{"compound": "yttrium oxide Y₂O₃", "system": "slab model of the (001) surface, t ≈ 13 Å, outermost Y atoms replaced with Lu", "method": "v2-sregTM", "electron affinity χ [eV]": 1.8}
{"compound": "YScInAl", "space_group": "P4mm", "system": "Cd substituting for In, 1 in 8", "method": "r²SCAN+SOC", "remark": "doubtful: it includes the strain energy of another functional's geometry", "substitution energy E_sub [eV]": 0.2}
{"compound": "beryllium mercury zinc sulfide BeHgZnS₃", "space_group": "Imm2", "system": "As_S center (next to 2 Be), 1 in every 15 substituted", "method": "BEEF-vdW", "total magnetic moment per cell [Bohr magnetons]": 0.999, "maximum site-projected spin moment [Bohr magnetons]": 0.210}
{"compound": "SrY3In4", "space_group": "P4/mmm", "system": "neutral In vacancy, 32-atom cell, from the pure elements", "method": "MACE-MPA-0 (machine-learned potential)", "formation energy E_f [eV]": 1.4}